* amorphous indium gallium zinc oxide with an atomic ratio of In:Ga:Zn = 2:1:3, Zn atom (bonded to 4 O; 2.10 Å from the defect) at an O vacancy (charge +2; the missing O was bonded to 2 In and 1 Zn; nearest metals Zn at 2.1 Å, In at 2.4 Å, In at 2.8 Å, Zn at 3.1 Å and Zn at 3.1 Å): r2SCAN meta-GGA (remark: not checked against measurements; a learned potential made the glass; includes a lasting rearrangement of the glass; without the cell's charged background, about 0.2 eV higher per unit of positive charge; with the core hole its sign may differ) Zn 1s binding energy shift in the initial-state approximation, relative to the Zn mean in the pristine film 0.06 eV, initial-state chemical shift of the Zn 1s XPS binding energy from the same atom's defect-free value 0.33 eV
* In-Zn-O in the amorphous phase (In:Zn at. ratio 2:1), Zn atom (bonded to 4 O; 3.94 Å from the defect) at an O vacancy holding one H (charge +1; as H on metal; the missing O was bonded to 3 In and 1 Zn; nearest metals In at 2.3 Å, In at 2.4 Å, In at 2.4 Å, Zn at 2.7 Å and In at 2.9 Å): r2SCAN meta-GGA (remark: not checked against measurements; a learned potential made the glass; the structure isn't a minimum in HSE06; includes a lasting rearrangement of the glass; without the cell's charged background, about 0.2 eV higher per unit of positive charge; with the core hole its sign may differ) Zn 1s binding energy shift in the initial-state approximation, relative to the Zn mean in the pristine film 0.39 eV, initial-state chemical shift of the Zn 1s XPS binding energy from the same atom's defect-free value -0.13 eV
* Ga-Zn-O in the amorphous phase (Ga:Zn at. ratio 1:5), Zn atom (bonded to 4 O; 3.16 Å from the defect) at an O vacancy (charge 0; the missing O was bonded to 5 Zn; nearest metals Zn at 1.9 Å, Zn at 2.0 Å, Zn at 2.1 Å, Zn at 2.4 Å and Zn at 2.6 Å): r2SCAN meta-GGA (remark: not checked against measurements; a learned potential made the glass; with the core hole its sign may differ) Zn 1s binding energy shift in the initial-state approximation, relative to the Zn mean in the pristine film -0.36 eV, initial-state chemical shift of the Zn 1s XPS binding energy from the same atom's defect-free value 0.10 eV
* amorphous In-Ga-Zn oxide (In:Ga:Zn = 1:3:6), Zn atom (bonded to 4 O; 2.62 Å from the defect) at an O vacancy holding one H (charge +1; as H on metal; the missing O was bonded to 1 Ga and 3 Zn; nearest metals Zn at 1.8 Å, Zn at 1.8 Å, Zn at 2.7 Å, Zn at 2.9 Å and Ga at 2.9 Å): r2SCAN meta-GGA (remark: not checked against measurements; a learned potential made the glass; includes a lasting rearrangement of the glass; without the cell's charged background, about 0.2 eV higher per unit of positive charge; with the core hole its sign may differ) Zn 1s binding energy shift in the initial-state approximation, relative to the Zn mean in the pristine film 0.62 eV, initial-state chemical shift of the Zn 1s XPS binding energy from the same atom's defect-free value 0.24 eV
* In-Zn-O in the amorphous phase (In:Zn at. ratio 1:2), Zn atom (bonded to 5 O; 3.59 Å from the defect) at an O vacancy with one H 4.2 Å away (charge -1; as H on metal; the missing O was bonded to 2 In and 2 Zn; the metals nearest to the vacant site are In at 1.6 Å, Zn at 2.0 Å, Zn at 2.5 Å, In at 3.1 Å and Zn at 3.3 Å): r2SCAN meta-GGA (remark: not checked against measurements; a learned potential made the glass; it may ionize in a larger cell; metals trap two of the electrons, and in HSE06 such forms are almost never as stable as charge +1; without the cell's charged background, about 0.2 eV higher per unit of positive charge; with the core hole its sign may differ) Zn 1s binding energy shift in the initial-state approximation, relative to the Zn mean in the pristine film -0.22 eV, initial-state chemical shift of the Zn 1s XPS binding energy from the same atom's defect-free value 0.03 eV
* Ga-Zn-O in the amorphous phase (Ga:Zn at. ratio 2:1), Zn atom (bonded to 4 O; 3.31 Å from the defect) at interstitial H (charge -1; as a hydroxyl; nearest metals Ga at 2.4 Å, Zn at 2.6 Å, Zn at 2.7 Å, Zn at 3.1 Å and Ga at 3.2 Å): r2SCAN meta-GGA (remark: not checked against measurements; a learned potential made the glass; metals trap two of the electrons; without the cell's charged background, about 0.2 eV higher per unit of positive charge; with the core hole its sign may differ) Zn 1s binding energy shift in the initial-state approximation, relative to the Zn mean in the pristine film -0.12 eV, initial-state chemical shift of the Zn 1s XPS binding energy from the same atom's defect-free value 0.03 eV
* amorphous indium gallium zinc oxide with an atomic ratio of In:Ga:Zn = 3:1:1, Zn atom (neighbours O at 1.90, 1.91 and 1.94 Å; nearest metal In at 2.97 Å; 3.68 Å from the defect) at interstitial H (charge +1; as a hydroxyl; nearest metals Ga at 2.4 Å, In at 2.6 Å, In at 2.7 Å, Zn at 2.8 Å and In at 3.0 Å): r2SCAN meta-GGA (remark: not checked against measurements; a learned potential made the glass; without the cell's charged background, about 0.2 eV higher per unit of positive charge; with the core hole its sign may differ) Zn 1s binding energy shift in the initial-state approximation, relative to the Zn mean in the pristine film 0.59 eV, initial-state chemical shift of the Zn 1s XPS binding energy from the same atom's defect-free value 0.26 eV
* amorphous indium gallium zinc oxide with an atomic ratio of In:Ga:Zn = 4:1:1, Zn atom (bonded to 4 O; 3.54 Å from the defect) at interstitial H (charge +1; as a hydroxyl; nearest metals Ga at 2.7 Å, In at 2.7 Å, In at 2.8 Å, In at 2.9 Å and In at 3.0 Å): r2SCAN meta-GGA (remark: not checked against measurements; a learned potential made the glass; includes a lasting rearrangement of the glass; without the cell's charged background, about 0.2 eV higher per unit of positive charge; with the core hole its sign may differ) Zn 1s binding energy shift in the initial-state approximation, relative to the Zn mean in the pristine film -0.11 eV, initial-state chemical shift of the Zn 1s XPS binding energy from the same atom's defect-free value -0.23 eV
* In-Zn-O in the amorphous phase (In:Zn at. ratio 1:5), Zn atom (bonded to 4 O; 3.01 Å from the defect) at interstitial H (charge +1; as a hydroxyl; nearest metals Zn at 2.3 Å, Zn at 2.4 Å, Zn at 2.6 Å, Zn at 2.7 Å and Zn at 2.8 Å): r2SCAN meta-GGA (remark: not checked against measurements; a learned potential made the glass; includes a lasting rearrangement of the glass; without the cell's charged background, about 0.2 eV higher per unit of positive charge; with the core hole its sign may differ) Zn 1s binding energy shift in the initial-state approximation, relative to the Zn mean in the pristine film 0.62 eV, initial-state chemical shift of the Zn 1s XPS binding energy from the same atom's defect-free value 0.13 eV
* Ga-Zn-O in the amorphous phase (Ga:Zn at. ratio 1:1), Zn atom (bonded to 4 O; 3.13 Å from the defect) at an O vacancy holding one H (charge +1; as H on metal; the missing O was bonded to 2 Ga and 1 Zn; nearest metals Ga at 1.6 Å, Ga at 2.0 Å, Zn at 2.5 Å, Zn at 3.1 Å and Zn at 3.3 Å): r2SCAN meta-GGA (remark: not checked against measurements; a learned potential made the glass; without the cell's charged background, about 0.2 eV higher per unit of positive charge; with the core hole its sign may differ) Zn 1s binding energy shift in the initial-state approximation, relative to the Zn mean in the pristine film 0.32 eV, initial-state chemical shift of the Zn 1s XPS binding energy from the same atom's defect-free value 0.52 eV
* amorphous indium gallium zinc oxide with an atomic ratio of In:Ga:Zn = 3:2:1, Zn atom (bonded to 4 O; 3.53 Å from the defect) at an O vacancy (charge 0; the missing O was bonded to 3 In; nearest metals In at 1.7 Å, In at 2.0 Å, In at 2.3 Å, Ga at 3.0 Å and Ga at 3.5 Å): r2SCAN meta-GGA (remark: not checked against measurements; a learned potential made the glass; with the core hole its sign may differ) Zn 1s binding energy shift in the initial-state approximation, relative to the Zn mean in the pristine film 0.07 eV, initial-state chemical shift of the Zn 1s XPS binding energy from the same atom's defect-free value 0.05 eV
* amorphous InGaZnO4 of low density (5.53 g/cm³), Zn atom (bonded to 4 O; to 5 O without the defect; 3.73 Å from the defect) at an O vacancy with one H 2.5 Å away (charge -1; as H on metal; the missing O was bonded to 4 In; the metals nearest to the vacant site are In at 1.9 Å, In at 2.0 Å, In at 2.5 Å, In at 2.7 Å and Ga at 3.6 Å): r2SCAN meta-GGA (remark: not checked against measurements; a learned potential made the glass; metals trap two of the electrons, and in HSE06 such forms are almost never as stable as charge +1; includes a lasting rearrangement of the glass; without the cell's charged background, about 0.2 eV higher per unit of positive charge; with the core hole its sign may differ) Zn 1s binding energy shift in the initial-state approximation, relative to the Zn mean in the pristine film -0.41 eV, initial-state chemical shift of the Zn 1s XPS binding energy from the same atom's defect-free value -0.02 eV